Computed values

Within PBEsol, YAcNa₂Se₄ in P2/m is found to have a formation energy of -1.69 eV per atom.
Within PET-OMat-S (machine-learned potential), CaBaS₂ in R3̄m is found to have a formation energy of -2.07 eV per atom.
Within MACE-MPA-0 (machine-learned potential), TiZrBa₂N₄ in P4mm is found to have a formation energy of -1.30 eV per atom.
Al5P4Sb in I-4 was studied in r2SCAN, where its formation energy equals -0.62 eV per atom.